{"formula": "Sr6In2N", "sg": "No. 225", "xc": "r²SCAN", "imaginary part of the interband dielectric function at 0.5 eV": 15, "imaginary part of the interband dielectric function at 0.75 eV": 4.3, "imaginary part of the interband dielectric function at 1 eV": 2.8, "imaginary part of the interband dielectric function at 1.25 eV": 6.0, "imaginary part of the interband dielectric function at 1.5 eV": 11, "imaginary part of the interband dielectric function at 2 eV": 12}
{"formula": "ScAlSi2", "sg": "No. 119", "xc": "r²SCAN", "imaginary part of the interband dielectric function at 0.5 eV": 23, "imaginary part of the interband dielectric function at 0.75 eV": 44, "imaginary part of the interband dielectric function at 1 eV": 54, "imaginary part of the interband dielectric function at 1.25 eV": 41, "imaginary part of the interband dielectric function at 1.5 eV": 39, "imaginary part of the interband dielectric function at 2 eV": 39}
{"formula": "Cs2AgSnCl6", "sg": "No. 139", "xc": "r2SCAN+rVV10", "imaginary part of the interband dielectric function at 3 eV": 1.4, "imaginary part of the interband dielectric function at 5 eV": 2.6}
{"formula": "Hf6RuBi2", "sg": "No. 189", "xc": "r²SCAN", "imaginary part of the interband dielectric function at 3 eV": 14, "imaginary part of the interband dielectric function at 5 eV": 12}
{"formula": "Y2RhPt3Ga4", "sg": "No. 115", "xc": "r²SCAN", "imaginary part of the interband dielectric function at 0.5 eV": 63, "imaginary part of the interband dielectric function at 0.75 eV": 51, "imaginary part of the interband dielectric function at 1 eV": 38, "imaginary part of the interband dielectric function at 1.25 eV": 27, "imaginary part of the interband dielectric function at 1.5 eV": 18, "imaginary part of the interband dielectric function at 2 eV": 15}
{"formula": "Ti4NiInN2", "sg": "P-6m2", "xc": "r²SCAN", "imaginary part of the interband dielectric function at 0.5 eV": 50, "imaginary part of the interband dielectric function at 0.75 eV": 38, "imaginary part of the interband dielectric function at 1 eV": 34, "imaginary part of the interband dielectric function at 1.25 eV": 30, "imaginary part of the interband dielectric function at 1.5 eV": 30, "imaginary part of the interband dielectric function at 2 eV": 23}
{"formula": "Ca2Mg", "sg": "No. 139", "xc": "r²SCAN", "imaginary part of the interband dielectric function at 0.5 eV": 38, "imaginary part of the interband dielectric function at 0.75 eV": 25, "imaginary part of the interband dielectric function at 1 eV": 21, "imaginary part of the interband dielectric function at 1.25 eV": 12, "imaginary part of the interband dielectric function at 1.5 eV": 7.1, "imaginary part of the interband dielectric function at 2 eV": 4.0}
{"formula": "ordered ScAs0.8P0.2", "sg": "No. 87", "xc": "r²SCAN", "imaginary part of the interband dielectric function at 3 eV": 12, "imaginary part of the interband dielectric function at 5 eV": 8.5}
{"formula": "NbNiSb", "sg": "Pnma", "xc": "r²SCAN", "imaginary part of the interband dielectric function at 3 eV": 17, "imaginary part of the interband dielectric function at 5 eV": 10}
{"formula": "Li7Ba2", "sg": "No. 166", "xc": "r²SCAN", "imaginary part of the interband dielectric function at 3 eV": 1.6, "imaginary part of the interband dielectric function at 5 eV": 0.81}
{"formula": "La4Mg3", "sg": "No. 139", "xc": "r²SCAN", "imaginary part of the interband dielectric function at 3 eV": 7.3, "imaginary part of the interband dielectric function at 5 eV": 2.7}
{"formula": "ordered Ta0.2Nb0.8Ir", "sg": "No. 123", "xc": "r²SCAN", "imaginary part of the interband dielectric function at 0.5 eV": 38, "imaginary part of the interband dielectric function at 0.75 eV": 24, "imaginary part of the interband dielectric function at 1 eV": 14, "imaginary part of the interband dielectric function at 1.25 eV": 6.8, "imaginary part of the interband dielectric function at 1.5 eV": 6.1, "imaginary part of the interband dielectric function at 2 eV": 23}
{"formula": "GdYO2", "sg": "No. 166", "xc": "r²SCAN", "imaginary part of the interband dielectric function at 0.5 eV": 32, "imaginary part of the interband dielectric function at 0.75 eV": 18, "imaginary part of the interband dielectric function at 1 eV": 12, "imaginary part of the interband dielectric function at 1.25 eV": 10, "imaginary part of the interband dielectric function at 1.5 eV": 12, "imaginary part of the interband dielectric function at 2 eV": 6.7}
{"formula": "Y2Zn2Te", "sg": "No. 187", "xc": "r²SCAN", "imaginary part of the interband dielectric function at 0.5 eV": 53, "imaginary part of the interband dielectric function at 0.75 eV": 32, "imaginary part of the interband dielectric function at 1 eV": 28, "imaginary part of the interband dielectric function at 1.25 eV": 18, "imaginary part of the interband dielectric function at 1.5 eV": 8.9, "imaginary part of the interband dielectric function at 2 eV": 6.0}
{"formula": "LaTa2Ru3", "sg": "P4/mmm", "xc": "r²SCAN", "imaginary part of the interband dielectric function at 0.5 eV": 37, "imaginary part of the interband dielectric function at 0.75 eV": 24, "imaginary part of the interband dielectric function at 1 eV": 32, "imaginary part of the interband dielectric function at 1.25 eV": 27, "imaginary part of the interband dielectric function at 1.5 eV": 27, "imaginary part of the interband dielectric function at 2 eV": 29}
{"formula": "La2NiPt", "sg": "No. 38", "xc": "r²SCAN", "imaginary part of the interband dielectric function at 3 eV": 11, "imaginary part of the interband dielectric function at 5 eV": 7.9}